Simulation summary

tetragonal V3PdCd8 (space group P4/mmm, tetragonal)
functional: DFT-PBE
remark: not the ground state
theoretical density: 8.258 g/cm³
mean nearest-neighbour (NN) spacing: 2.975 angstrom
a: 4.280 angstrom
unit cell dimension c: 12.72 angstrom
average distance from the Cd site to its 12 nearest neighbors: 3.025 angstrom

trigonal SnPtSe4 (space group P-3m1, trigonal), -1.5% biaxial strain in the (0001) plane, other dimensions held
functional: DFT (LDA)
mean density of states in a window of roughly ±0.2 eV centred on E_F: 0.169 states/eV per atom

hexagonal CdO (cadmium(II) oxide) (space group P6_3mc, hexagonal)
functional: DFT-PBEsol
heat of formation: -1.0 eV/atom
measured: CdO (NaCl structure, Fm-3m): formation enthalpy -61 kcal/mol

SnPb2SeTe2 (space group Imm2)
functional: DFT-PBEsol
computed band gap: 0.6 eV

AuCuIn4 (space group I422)
functional: WC
remark: doubtful: the k-mesh, or the interpolation on it, may be too coarse
mean density of states in a window of roughly ±0.2 eV centred on E_F: 0.376 states/eV per atom

CdHgTe2 (space group R3m)
functional: RPBE
remark: doubtful: so small a gap may close between the k-points
computed band gap: 0.1 eV

tetragonal Li2ClF (space group P4/mmm, tetragonal), +1.5% uniaxial strain along [100]
functional: PBE+D3(BJ)
remark: doubtful
lowest q = 0 optical phonon frequency ν_opt (minus sign if imaginary): -222.6 cm⁻¹

Ti2W3Cu (space group C2), at 12 GPa
functional: DFT (r2SCAN)
volume per atom: 15 Å³/atom

tetragonal Mg5Zn2O7 (space group I4/mmm, tetragonal), +2.4% uniaxial strain along [001]
functional: DFT-PBE
average Poisson strain: -0.661 %

Ta2VW3 (space group Cmmm)
functional: DFT-PBEsol
mean density of states in a window of roughly ±0.2 eV centred on E_F: 0.750 states/eV per atom

MgPbO2, 2D slab, +2% biaxial strain in its plane
functional: DFT-PBEsol
remark: doubtful
ionization energy: 4.4 eV

monoclinic Pb3GeSi2N8 (space group Pm, monoclinic)
functional: PET-MAD-S 1.6 (machine-learned potential)
volume per atom: 14 Å³/atom